Si3 Ti5 in P6_3/mcm, No. 193, native Si interstitial (Si_{i}) by LAK + defect scattering theory (remark: not checked against measurements; only the initial slope, as a whole at.% may add far less) => direction-averaged residual resistivity per atomic percent in the dilute limit 49.5 μΩ cm per at.%
one tantalum atom on an unsupported 1H-WS2 monolayer with two neighbouring sulfur vacancies on the upper side, adsorbed from above by r2SCAN+rVV10 => electrons lost by Ta according to Bader charge analysis 0.92 e, local magnetic moment on the Ta atom from Hirshfeld partitioning 0.19 Bohr magnetons, N↑ − N↓ 1 Bohr magnetons, d_min(Ta–W) 2.50 Å, d_min(Ta–S) 2.57 Å
RhH(PF3)3* → RhH(PF3)2* + PF3* on Si-terminated RhSi(011) (MnP-type, b < a < c) by RPBE//rev-vdW-DF2 (remark: this method puts whole depositions too far uphill) => reaction energy E_rxn, non-interacting separate adsorbates -0.67 eV
gaseous WCl(NH2)⁺, quartet, cation of: amidochlorotungsten by ωB97X-D3(BJ) => W partial atomic charge (Hirshfeld) 0.82 e, Cl partial atomic charge (Hirshfeld) 0.03 e, amido ligand charge (Hirshfeld) 0.16 e, Hirshfeld spin density on W 2.92, Hirshfeld spin density on Cl 0.08, amido ligand spin population (Hirshfeld) 0.00